Simulation summary

titanium dioxide(B), (001) slab, thickness t = 12.7 Å by DFT-PBE => mean distance to the closest neighbouring atom 1.865 Å, film thickness (nucleus to nucleus) 11.01 Å, smallest interatomic separation 1.790 Å
Ni3Pd2(001) (Immm), thickness t = 6.6 Å by DFT-PBEsol => mean distance to the closest neighbouring atom 2.454 Å, film thickness (nucleus to nucleus) 4.989 Å, smallest interatomic separation 2.393 Å
orthorhombic bismuth selenide(001) (Pnma), thickness t = 22.9 Å by DFT-PBE => mean distance to the closest neighbouring atom 2.770 Å, film thickness (nucleus to nucleus) 21.87 Å, smallest interatomic separation 2.697 Å
NbSc(11-20) (P-6m2), thickness t = 7.7 Å by DFT-PBE => mean distance to the closest neighbouring atom 2.793 Å, film thickness (nucleus to nucleus) 6.378 Å, smallest interatomic separation 2.506 Å
ordered WGe0.5Si1.5(010) (Amm2), thickness t = 11.5 Å by DFT-PBE => mean distance to the closest neighbouring atom 2.559 Å, film thickness (nucleus to nucleus) 9.843 Å, smallest interatomic separation 2.501 Å
zinc-blende AlP (F-43m), (110) surface, 5.8 Å film by DFT-PBE => mean distance to the closest neighbouring atom 2.353 Å, film thickness (nucleus to nucleus) 4.258 Å, smallest interatomic separation 2.334 Å
In2SeS (R3m), sheet, 3 layers by PBE+D3(BJ) => mean distance to the closest neighbouring atom 2.593 Å, thickness between the outermost atoms 21.61 Å, avg. interlayer spacing 8.169 Å
MoReS6W (Cm), two-dimensional (2D) nanosheet, 1-layer by r2SCAN+D3(BJ) => mean distance to the closest neighbouring atom 2.383 Å, thickness between the outermost atoms 3.137 Å, unit cell dimension a 3.162 Å, unit cell dimension b 16.73 Å
alpha-tin selenide (Pnma), two-dimensional (2D) nanosheet, 4-layer by rev-vdW-DF2 => mean distance to the closest neighbouring atom 2.765 Å, thickness between the outermost atoms 20.39 Å, avg. interlayer spacing 5.815 Å
SrNi2Ge2 (I4/mmm), (100) surface, 4.2 Å film by DFT-PBE => mean distance to the closest neighbouring atom 2.456 Å, film thickness (nucleus to nucleus) 2.472 Å, smallest interatomic separation 2.346 Å
monoclinic NbTe2 (C2/m), (010) surface, 3.6 Å film by DFT-PBEsol => mean distance to the closest neighbouring atom 2.666 Å, film thickness (nucleus to nucleus) 2.714 Å, smallest interatomic separation 2.666 Å
indium oxide (In2O3) (C2/m), (001) slab, thickness t = 19.8 Å by DFT-PBEsol => mean distance to the closest neighbouring atom 2.115 Å, film thickness (nucleus to nucleus) 17.66 Å, smallest interatomic separation 2.065 Å
TiSnSeS3, sheet by DFT-PBE => mean distance to the closest neighbouring atom 2.488 Å, thickness between the outermost atoms 3.035 Å, unit cell dimension a 3.552 Å, unit cell dimension b 6.409 Å, average distance from S to its 3 nearest neighbors 2.528 Å, average distance from Se to its 3 nearest neighbors 2.678 Å
Cu2Ni(110) (Immm), thickness t = 10.2 Å by DFT-PBEsol => mean distance to the closest neighbouring atom 2.459 Å, film thickness (nucleus to nucleus) 8.183 Å, smallest interatomic separation 2.419 Å
Cl2I2MnNi (Cm), two-dimensional (2D) nanosheet, 2-layer by rev-vdW-DF2 => mean distance to the closest neighbouring atom 2.561 Å, thickness between the outermost atoms 9.220 Å, avg. interlayer spacing 6.224 Å
Ni4Pd(100) (C2/m), thickness t = 7.2 Å by DFT-PBEsol => mean distance to the closest neighbouring atom 2.398 Å, film thickness (nucleus to nucleus) 6.097 Å, smallest interatomic separation 2.340 Å
Ru2TaTi(110) (P4/mmm), thickness t = 6.6 Å by DFT-PBE => mean distance to the closest neighbouring atom 2.660 Å, film thickness (nucleus to nucleus) 4.490 Å, smallest interatomic separation 2.612 Å
PtNiSi2 (Pmc21), (010) surface, 17.2 Å film by DFT (LDA) => mean distance to the closest neighbouring atom 2.302 Å, film thickness (nucleus to nucleus) 15.94 Å, smallest interatomic separation 2.247 Å
stannite copper cadmium germanium selenide(100) (I-42m), thickness t = 11.5 Å by DFT-PBEsol => mean distance to the closest neighbouring atom 2.359 Å, film thickness (nucleus to nucleus) 11.58 Å, smallest interatomic separation 2.240 Å
alpha-zinc chloride(110), thickness t = 5.8 Å by DFT-PBEsol => mean distance to the closest neighbouring atom 2.241 Å, film thickness (nucleus to nucleus) 3.601 Å, smallest interatomic separation 2.213 Å
As2In3P(010) (Imm2), thickness t = 19.0 Å by DFT (LDA) => mean distance to the closest neighbouring atom 2.546 Å, film thickness (nucleus to nucleus) 17.36 Å, smallest interatomic separation 2.495 Å
In4AlSb5 (R3m), (11-20) surface, 6.8 Å film by DFT-PBEsol => mean distance to the closest neighbouring atom 2.777 Å, film thickness (nucleus to nucleus) 5.203 Å, smallest interatomic separation 2.648 Å
ordered In0.2Ga0.8P(11-20) (R3m), thickness t = 5.9 Å by DFT-PBEsol => mean distance to the closest neighbouring atom 2.356 Å, film thickness (nucleus to nucleus) 4.676 Å, smallest interatomic separation 2.319 Å
In3PAsSb (P3m1), (11-20) surface, 8.7 Å film by DFT-PBEsol => mean distance to the closest neighbouring atom 2.604 Å, film thickness (nucleus to nucleus) 7.672 Å, smallest interatomic separation 2.517 Å
ordered NbAs0.5P0.5(100) (Imm2), thickness t = 6.8 Å by DFT-PBE => mean distance to the closest neighbouring atom 2.487 Å, film thickness (nucleus to nucleus) 5.332 Å, smallest interatomic separation 2.384 Å
bismuth ferrite (BiFeO3) (R3c), (11-20) slab, thickness t = 10.9 Å by DFT-PBEsol (remark: not the ground state; doubtful: the cells may differ in a second way, such as a distortion that only some of them made, so their differences needn't come from the stated change) => mean distance to the closest neighbouring atom 1.974 Å
rock-salt lithium chloride(110) (Fm-3m), thickness t = 5.4 Å by DFT-PBEsol => mean distance to the closest neighbouring atom 2.460 Å, film thickness (nucleus to nucleus) 3.575 Å, smallest interatomic separation 2.390 Å
ordered In0.8Al0.2N(110) (C2/m), thickness t = 6.1 Å by DFT-PBEsol => mean distance to the closest neighbouring atom 2.066 Å, film thickness (nucleus to nucleus) 5.279 Å, smallest interatomic separation 1.889 Å
sinoite (disilicon dinitride oxide), (110) slab, thickness t = 9.3 Å by DFT (LDA) => mean distance to the closest neighbouring atom 1.647 Å, film thickness (nucleus to nucleus) 7.777 Å, smallest interatomic separation 1.600 Å
GaInNSb(11-20) (P3m1), thickness t = 7.8 Å by DFT-PBEsol => mean distance to the closest neighbouring atom 2.132 Å, film thickness (nucleus to nucleus) 7.337 Å, smallest interatomic separation 1.848 Å
ScAlN2 (R3m), (11-20) surface, 8.1 Å film by DFT (LDA) => mean distance to the closest neighbouring atom 1.896 Å, film thickness (nucleus to nucleus) 6.713 Å, smallest interatomic separation 1.804 Å
ordered Ta0.5Nb0.5C(11-20) (P-6m2), thickness t = 7.5 Å by DFT (LDA) => mean distance to the closest neighbouring atom 2.118 Å, film thickness (nucleus to nucleus) 5.907 Å, smallest interatomic separation 2.020 Å